DFT results

reaction AlH3(N(CH3)3)* → AlH2(N(CH3)3)* + H* on Al/Ni-terminated NiAl(110) precovered with 2.4 acac per nm², 1.64 nm² cell, acac: acetylacetonate by harmonic transition-state theory on r2SCAN+rVV10//rev-vdW-DF2 (remark: the same calculation in rev-vdW-DF2 missed its lab check on clean surfaces' barriers; may be too fast, as any rise to the separated fragments isn't counted) -> log10 of the forward rate constant in s⁻¹ at 200 °C 11.2, log10 of the forward rate constant in s⁻¹ at 300 °C 11.6, log10 of the forward rate constant in s⁻¹ at 400 °C 11.9, log10 of the reactive uptake coefficient at 300 °C, excluding site blocking by the layer 0.0
β-Si3N4(0001) with 6.0 NH2 and 6.0 NH per nm², etch step (*N)2Si(OH)2 + H2O(g) → (*N)Si(OH)3 + *NH (H2O breaking the Si-N back bond; once the site has reacted with 1 H2O; the site also has a dative bond to *NH2), 1.50 nm² cell by ωB97M-V//r2SCAN+rVV10 (remark: r2SCAN+rVV10 missed its lab check on barriers; a higher saddle may lie on the way; a lower path may exist; other bonds change too) -> backward reaction barrier 2.14 eV
intermediate in the aqueous cleavage of the Ti-N bond of Ti(OH)3-NHTi(OH)3 (a cluster model of the oxidised surface of a nitride of Ti) by NH3, 3 further explicit waters, etchant at 1 mol/L, a path on which the metal first binds the new group; at this point: with the bond whole and a new group other than water on the metal by B3LYP-D4/C-PCM -> interatomic distance r(Ti-N) for the bond to the departing group 2.151 Å
wurtzite AlN alloyed with Mg and Ti at 16.7% and 16.7% of the cation sites, respectively, (0001) layer biaxially strained by +2%, one Al32Mg8Ti8N48 quasirandom cell, no configurational averaging by DFT-LDA (remark: not checked against measurements) -> longitudinal acoustic velocity along c (open circuit) 8.47 km s⁻¹
clean Mo(110), bis(tert-butylimido)bis(dimethylamido)molybdenum adsorbed on a full inhibitor layer of butanal (bound by butanal → C4H7O* + ½ H2; 5.9 per nm²), less one molecule per cell,, simulation cell cross-section 1.54 nm² by r2SCAN+rVV10 (remark: not checked against measurements) -> molecular adsorption energy, E(surface + molecule) − E(surface) − E(molecule) -0.74 eV
polar orthorhombic (Pca21) Hf0.5Zr0.5O2 with La on 12.5% of the cation sites and compensating vacancies on 3.12% of the O sites, stress-free, one quasi-random Hf14Zr14La4O62 cell by r2SCAN meta-GGA -> direction-averaged clamped-strain static permittivity 27.8, ε11^S (static, a = long axis) 24.1, κ along b (static, fixed strain) 26.7, static dielectric constant along the polar c axis at fixed strain 32.5
nitrogen incorporated in place of oxygen in an amorphous Ga-Zn-O network (Ga-to-Zn ratio of 1 to 1), O site originally coordinated by two Ga (1.83, 1.88 Å) and one Zn (1.99 Å), Fermi level at the CBM, referenced to ½N2 and ½O2 by r2SCAN meta-GGA (remark: a learned potential made the glass; not checked against measurements, and a related check on crystals missed; a single hole may be bound too weakly; one site in one model) -> defect formation energy E^f[X^q] for q = 0 4.20 eV
amorphous HfO2 surface with an OH density of 6.7 nm⁻², reaction [C5H7O2]* + Ru(tmm)(CO)3 → [C5H7O2]Ru(tmm)(CO)2* + CO (Ru(tmm)(CO)3 = tricarbonyl(trimethylenemethane)ruthenium) at a full inhibitor layer of acetylacetone (enol) (bound by Hacac + OH* → C5H7O2* + H2O; 3.3 per nm²), less one molecule per cell,, simulation cell cross-section 1.19 nm² by optB88-vdW//r2SCAN+rVV10 (remark: not checked against measurements; one patch of a glass that a learned potential made) -> reaction energy from the separated reactants to the adsorbed products 0.63 eV, reaction energy from the separated reactants to the separated products 0.83 eV
H2S/fluorinated rutile-TiO2(110) (F_t 5.2 nm⁻², F_br 5.2 nm⁻²), 0.87 intact molecules per nm² by r2SCAN+rVV10 (remark: the gap nearly closes, so it's sensitive to the cell and method; the surface is metastable, as it has a lower form) -> net Bader charge of the adsorbate 0.08 e, change in vacuum level on adsorption -0.06 eV
clean W(110), reaction Mo(MeCp)(CO)2(NO) → O* + C8H7MoNO2* (Mo(MeCp)(CO)2(NO) = dicarbonyl(methylcyclopentadienyl)(nitrosyl)molybdenum) at a full inhibitor layer of aniline (bound by aniline → C6H6N* + ½ H2; 2.0 per nm²), cell footprint 1.48 nm², gas pressure set to 10 Pa by transition-state theory on r2SCAN+rVV10 (remark: not checked against measurements; an upper limit; with estimated vibrations) -> log10 of the reactive sticking coefficient at 250 °C 0.0
amorphous InGaZnO4, O atom (bonded to 1 In and 2 Ga; 3.37 Å from the defect) at interstitial H (charge +1; as a hydroxyl; nearest metals Ga at 2.3 Å, Zn at 2.5 Å, Zn at 2.5 Å, In at 2.6 Å and Zn at 2.7 Å) by HSE06 on r2SCAN geometries (remark: such values missed their lab check; a learned potential made the glass) -> ¹⁷O NMR quadrupolar coupling parameter C_Q 5.65 MHz
wurtzite AlN, Mg–vacancy complex (Mg_{Al}–V_{Al}), most favourable atomic arrangement for each defect charge by DD-r2SCAN (remark: the spin is unsure; not checked against measurements) -> lowest principal elastic dipole moment at charge -1 and EF = Ev (positive sign: defect expands the lattice) 5.1 eV, middle of the three eigenvalues of the elastic dipole P, charge state q = -1, Fermi level pinned at the VBM, P > 0 for expansion 17.0 eV, largest principal value of the elastic dipole tensor in charge state -1 with the Fermi level at the VBM (positive for lattice expansion) 17.5 eV
gaseous YCl3(NCMe), name: (acetonitrile)trichloroyttrium by ωB97M-V without VV10//ωB97X-D3(BJ) -> permanent electric dipole moment 10.13 D
wurtzite GaN alloyed with Ca and Ti at 8.33% and 8.33% of the cation sites, respectively, zero stress, single Ga40Ca4Ti4N48 SQS, homogeneous polarization switching via the nonpolar h-BN-like phase by HSE06 on r2SCAN+rVV10 geometries (remark: not checked against measurements) -> transition-state energy for polarization switching, relative to the initial polar state 359.2 meV per formula unit
reaction Ru(Me-amd)* → Ru(CH3NC(CH2)NCH3)* + H* on Ru(10-11), Me-amd: N,N'-dimethylacetamidinate by harmonic transition-state theory on optB88-vdW//rev-vdW-DF2 (remark: the same calculation in rev-vdW-DF2 missed its lab check on barriers) -> log10 of the forward rate constant in s⁻¹ at 200 °C 9.7, log10 of the forward rate constant in s⁻¹ at 300 °C 10.3, log10 of the forward rate constant in s⁻¹ at 400 °C 10.7, log10 of the backward rate constant in site⁻¹ s⁻¹ at 300 °C and unit coverages 6.6
single F atom inserted into amorphous Ti35Si22N43, in one cell, at the highest saddle of the easiest endless path, with nearby atoms Si 1.76, Ti 1.98, N 2.30 Å away by r2SCAN meta-GGA (remark: a learned potential made the glass) -> partial charge on fluorine from Bader analysis -0.91 e, est. partial vol. of F 8.8 Å^3, change in the cell's magnetic moment on adding F -0.69 μB, largest displacement magnitude among host atoms (on N) 0.28 Å
the Σ31 (7-32)[11-2] symmetric tilt grain boundary in fcc Al by r2SCAN meta-GGA -> radius of the largest empty sphere, measured to the nearest atom center 2.34 Å
Mn solute atom in the Σ9 (114)/[1-10] symmetric tilt GB of face-centred cubic Rh, one solute per 1.23 nm² of boundary area by r2SCAN meta-GGA (remark: not checked against measurements; the host has moments that may be an artifact; the fracture surfaces are metastable) -> surface binding energy of the solute relative to a substitutional site in bulk Rh, negative for binding, at the most stable site on either fracture surface -0.46 eV
amorphous GaZnO_x (Ga/Zn = 1/5), Ga atom (bonded to 4 O; 2.46 Å from the defect) at interstitial H (charge -1; as a hydroxyl; nearest metals Zn at 2.3 Å, Zn at 2.4 Å, Ga at 2.5 Å, Zn at 2.5 Å and Zn at 2.6 Å) by r2SCAN meta-GGA (remark: not checked against measurements; a learned potential made the glass; it may ionize in a larger cell; metals trap two of the electrons, and in HSE06 such forms are almost never as stable as charge +1; includes a lasting rearrangement of the glass; without the cell's charged background, about 0.2 eV higher per unit of positive charge; with the core hole its sign may differ) -> initial-state Ga 1s core-level shift (CLS) from the mean Ga binding energy in the defect-free film 0.45 eV, Ga 1s binding energy shift in the initial-state approximation, relative to the same atom without the defect 0.47 eV
GaN(0001) with 75% of the surface Ga atoms terminated by OH and 25% by H2O, etch step *Ga + *OH + HCl(g) → *Ga-Cl + H2O(g) (HCl turning OH into H2O), 1.05 nm^2 surface supercell by RPBE//r2SCAN+rVV10 (remark: not checked against measurements; a higher saddle may lie on the way; other bonds change too; the polar slab has an unscreened field; the saddle covers only a later part of the step; the saddle may be that of another motion; the surface is metastable, as it has a lower form) -> activation barrier relative to the initial state 0.25 eV, energy of the transition state relative to the isolated reactants 0.16 eV
a free-standing (001) film of 6 cation layers cut from polar orthorhombic (Pca21) ZrO2, polar axis c, 1×2 cell, with 2 × (OH⁻ added on the positive face and H⁺ added on the negative face), doped with 2 N for O and 1 O vacancy per 53 Å² cell, dopants in the outermost cation layer at the polarization's negative face by LDA on r2SCAN+rVV10 geometries (remark: not checked against measurements) -> reaction energy for N doping by NH3 with H2O given off 1.961 eV per N
H atom transfer from adsorbed SiH3I to the Si-terminated NiSi2(111) surface, leaving SiH2I* by optB88-vdW//rev-vdW-DF2 (remark: not checked against measurements) -> reaction energy with each species adsorbed separately -0.79 eV
gaseous SnMeBr3⁺, doublet, cation of: tribromo(methyl)tin by ωB97X-D3(BJ) -> zero-point vibrational energy (ZPVE) 1.065 eV, smallest harmonic wavenumber 60 cm⁻¹, highest ν_harm 3206 cm⁻¹
reactant complex of the gas-phase reaction Si(CH3)2(N(CH3)2)2 + cyclo[OSiH2OSiH2OSiH2] → Si(CH3)2(N(CH3)2)(OSiH2OSiH2OSiH2N(CH3)2), singlet; second reactant: a molecular model of a siloxane ring of three Si; surface modeled: silica by r2SCAN-D4//ωB97X-D3(BJ) (remark: not checked against measurements) -> enthalpy relative to the separated reactants at 298 K -17.6 kJ/mol